[rev-vdW-DF2] Sb2Te3Se2 [Cm]: mass per unit volume = 5.653 g/cm3, unit-cell edge length b = 4.037 angstrom
[r2SCAN meta-GGA] BaIrPtS6 [P312]: mass per unit volume = 5.225 g/cm3, avg. NN distance rNN = 2.431 angstrom, cell length a = 6.153 angstrom, unit-cell edge length c = 6.951 angstrom, average distance between S and its 2 nearest neighbours = 2.345 angstrom
[r2SCAN meta-GGA] W2Mo2NbCrC6 [Cm]: mass per unit volume = 10.47 g/cm3, avg. NN distance rNN = 2.156 angstrom, cell length a = 5.819 angstrom, unit-cell edge length b = 5.616 angstrom, unit-cell edge length c = 7.675 angstrom, lattice angle β of the conventional cell = 100.9 °
[r2SCAN meta-GGA] Ge2BiSbSe5 [Cm]: mass per unit volume = 5.834 g/cm3, avg. NN distance rNN = 2.620 angstrom, cell length a = 12.85 angstrom, unit-cell edge length b = 5.754 angstrom, unit-cell edge length c = 9.021 angstrom, lattice angle β of the conventional cell = 132.0 °
[r2SCAN meta-GGA] La2Co2BC3 [P1]: mass per unit volume = 6.632 g/cm3, avg. NN distance rNN = 1.885 angstrom, cell length a = 3.866 angstrom, unit-cell edge length b = 3.941 angstrom, unit-cell edge length c = 7.440 angstrom, mean nearest-neighbour distance of C = 1.410 angstrom
[DFT (PBEsol)] Al5AsTe3Se [Imm2]: mass per unit volume = 5.066 g/cm3, avg. NN distance rNN = 2.713 angstrom, cell length a = 3.936 angstrom, unit-cell edge length b = 5.582 angstrom, unit-cell edge length c = 20.04 angstrom, average distance between Se and its 6 nearest neighbours = 2.786 angstrom
[r2SCAN meta-GGA] V2NiPt3Si6 [Fmm2]: mass per unit volume = 8.246 g/cm3, avg. NN distance rNN = 2.395 angstrom, cell length a = 8.034 angstrom, unit-cell edge length b = 8.049 angstrom, unit-cell edge length c = 11.39 angstrom, average distance between Ni and its 8 nearest neighbours = 2.369 angstrom
[r2SCAN meta-GGA] Ti12Zn3Sn [Im-3m]: mass per unit volume = 5.595 g/cm3, avg. NN distance rNN = 2.812 angstrom, cell length a = 8.082 angstrom, average distance between Sn and its 12 nearest neighbours = 2.909 angstrom, average distance between Zn and its 12 nearest neighbours = 2.840 angstrom
[r2SCAN meta-GGA] MgY2Cd4 [C2/m]: mass per unit volume = 6.391 g/cm3, avg. NN distance rNN = 2.948 angstrom, cell length a = 10.87 angstrom, unit-cell edge length b = 4.755 angstrom, unit-cell edge length c = 6.996 angstrom, lattice angle β of the conventional cell = 110.5 °
[r2SCAN meta-GGA] Hf2Pt2AlBi [I-42d]: mass per unit volume = 12.93 g/cm3, avg. NN distance rNN = 2.664 angstrom, cell length a = 6.327 angstrom, unit-cell edge length c = 12.61 angstrom, average distance between Hf and its 10 nearest neighbours = 2.992 angstrom
[r2SCAN meta-GGA] Y4Hf3O12 [P-1]: mass per unit volume = 7.239 g/cm3, avg. NN distance rNN = 2.099 angstrom, cell length a = 6.280 angstrom, unit-cell edge length b = 6.330 angstrom, unit-cell edge length c = 6.541 angstrom, average distance between Hf and its 6 nearest neighbours = 2.095 angstrom
[r2SCAN meta-GGA] ordered Cd0.5Mg0.25Zn0.25O [P1]: mass per unit volume = 5.641 g/cm3, avg. NN distance rNN = 2.025 angstrom, cell length a = 5.863 angstrom, unit-cell edge length b = 6.725 angstrom, unit-cell edge length c = 6.855 angstrom, average distance between Zn and its 4 nearest neighbours = 1.988 angstrom
[r2SCAN meta-GGA] NaSrPb3B3N6 [R-3m]: mass per unit volume = 6.513 g/cm3, avg. NN distance rNN = 1.814 angstrom, cell length a = 10.71 angstrom, unit-cell edge length c = 6.529 angstrom, average distance between Sr and its 6 nearest neighbours = 2.686 angstrom, average distance between Pb and its 6 nearest neighbours = 2.746 angstrom
[r2SCAN meta-GGA] Fe3Pt6Mn2Ni [C2/m] (remark: not the ground state): mass per unit volume = 14.67 g/cm3, avg. NN distance rNN = 2.645 angstrom, cell length a = 9.139 angstrom, unit-cell edge length b = 5.616 angstrom, unit-cell edge length c = 6.668 angstrom, lattice angle β of the conventional cell = 94.81 °
[r2SCAN meta-GGA] Cu3AlGa2Te6 [P31m]: mass per unit volume = 5.632 g/cm3, avg. NN distance rNN = 2.568 angstrom, cell length a = 7.384 angstrom, unit-cell edge length c = 7.011 angstrom, average distance between Ga and its 4 nearest neighbours = 2.697 angstrom, average distance between Al and its 4 nearest neighbours = 2.671 angstrom
[r2SCAN meta-GGA] TiIrO4 [I41md]: mass per unit volume = 7.943 g/cm3, avg. NN distance rNN = 1.938 angstrom, cell length a = 6.508 angstrom, unit-cell edge length c = 6.004 angstrom, average distance between Ti and its 6 nearest neighbours = 1.957 angstrom
[r2SCAN meta-GGA] Ca2BiPO6 [Cmc21]: mass per unit volume = 4.889 g/cm3, avg. NN distance rNN = 1.884 angstrom, cell length a = 8.767 angstrom, unit-cell edge length b = 11.76 angstrom, unit-cell edge length c = 5.482 angstrom, average distance between P and its 4 nearest neighbours = 1.547 angstrom
[DFT (PBEsol)] ordered BaSi1.5Ge0.5 [Imm2]: mass per unit volume = 4.704 g/cm3, avg. NN distance rNN = 2.746 angstrom, cell length a = 4.142 angstrom, unit-cell edge length b = 9.825 angstrom, unit-cell edge length c = 7.487 angstrom, average distance between Si and its 3 nearest neighbours = 2.428 angstrom
[r2SCAN meta-GGA] Hf6Fe2CoN6 [Fmmm]: mass per unit volume = 12.63 g/cm3, avg. NN distance rNN = 2.062 angstrom, cell length a = 4.454 angstrom, unit-cell edge length b = 11.76 angstrom, unit-cell edge length c = 13.31 angstrom, average distance between Co and its 2 nearest neighbours = 1.953 angstrom
[r2SCAN meta-GGA] BaAlAs2O8 [P-3m1]: mass per unit volume = 4.136 g/cm3, avg. NN distance rNN = 1.791 angstrom, cell length a = 5.310 angstrom, unit-cell edge length c = 7.268 angstrom
[r2SCAN meta-GGA] Hf4Ta3MoGe4 [Pm]: mass per unit volume = 12.79 g/cm3, avg. NN distance rNN = 2.662 angstrom, cell length a = 6.995 angstrom, unit-cell edge length b = 3.597 angstrom, unit-cell edge length c = 8.478 angstrom, lattice angle β of the conventional cell = 90.04 °
[r2SCAN meta-GGA] Mo4As5P [Cm]: mass per unit volume = 7.705 g/cm3, avg. NN distance rNN = 2.485 angstrom, cell length a = 13.33 angstrom, unit-cell edge length b = 3.229 angstrom, unit-cell edge length c = 9.615 angstrom, lattice angle β of the conventional cell = 124.7 °
[r2SCAN meta-GGA] ZrTiV4Ge4 [P4/m]: mass per unit volume = 6.941 g/cm3, avg. NN distance rNN = 2.552 angstrom, cell length a = 6.757 angstrom, unit-cell edge length c = 3.319 angstrom, average distance between Ti and its 4 nearest neighbours = 2.597 angstrom, average distance between Zr and its 4 nearest neighbours = 2.687 angstrom
[r2SCAN meta-GGA] LaY5As3P3 [Cm]: mass per unit volume = 5.061 g/cm3, avg. NN distance rNN = 2.863 angstrom, cell length a = 7.129 angstrom, unit-cell edge length b = 12.35 angstrom, unit-cell edge length c = 7.126 angstrom, lattice angle β of the conventional cell = 109.5 °
[r2SCAN meta-GGA] ordered HgS0.75Te0.125Se0.125 [Cm]: mass per unit volume = 7.551 g/cm3, avg. NN distance rNN = 2.580 angstrom, cell length a = 13.98 angstrom, unit-cell edge length b = 8.519 angstrom, unit-cell edge length c = 10.17 angstrom, lattice angle β of the conventional cell = 133.3 °
[HSE06 hybrid DFT] Be6Hg2Mg3ZnTe12 [Cm]: mass per unit volume = 5.324 g/cm3, avg. NN distance rNN = 2.542 angstrom, cell length a = 43.36 angstrom, unit-cell edge length b = 4.234 angstrom, unit-cell edge length c = 7.324 angstrom, lattice angle β of the conventional cell = 99.69 °
[r2SCAN+D3(BJ)] ordered GaTe0.625S0.375 [Pm]: mass per unit volume = 4.937 g/cm3, avg. NN distance rNN = 2.455 angstrom, cell length a = 6.692 angstrom, unit-cell edge length b = 3.904 angstrom, unit-cell edge length c = 16.66 angstrom, lattice angle β of the conventional cell = 93.23 °
[r2SCAN meta-GGA] Hf4Pd2AgAu5 [I4mm]: mass per unit volume = 15.65 g/cm3, avg. NN distance rNN = 2.832 angstrom, cell length a = 4.967 angstrom, unit-cell edge length c = 17.37 angstrom, average distance between Au and its 10 nearest neighbours = 2.886 angstrom, average distance between Ag and its 10 nearest neighbours = 2.894 angstrom
[HSE06 hybrid DFT] ordered Ga0.25Al0.75P0.5Sb0.5 [Cm]: mass per unit volume = 3.851 g/cm3, avg. NN distance rNN = 2.447 angstrom, cell length a = 13.69 angstrom, unit-cell edge length b = 4.105 angstrom, unit-cell edge length c = 7.106 angstrom, lattice angle β of the conventional cell = 99.99 °
[DFT (PBEsol)] Na2LiWO3F3 [R3]: mass per unit volume = 4.529 g/cm3, avg. NN distance rNN = 2.010 angstrom, cell length a = 5.347 angstrom, unit-cell edge length c = 15.18 angstrom, average distance between Na and its 6 nearest neighbours = 2.343 angstrom, average distance between Li and its 6 nearest neighbours = 2.127 angstrom
[r2SCAN meta-GGA] CuAg3In4Te8 [R3m]: mass per unit volume = 5.847 g/cm3, avg. NN distance rNN = 2.719 angstrom, cell length a = 9.125 angstrom, unit-cell edge length c = 22.06 angstrom, average distance between Cu and its 4 nearest neighbours = 2.605 angstrom, average distance between Ag and its 4 nearest neighbours = 2.776 angstrom
[HSE06 hybrid DFT] Cd2ZnS3 [Cc]: mass per unit volume = 4.548 g/cm3, avg. NN distance rNN = 2.418 angstrom, cell length a = 7.010 angstrom, unit-cell edge length b = 12.19 angstrom, unit-cell edge length c = 6.990 angstrom, lattice angle β of the conventional cell = 109.1 °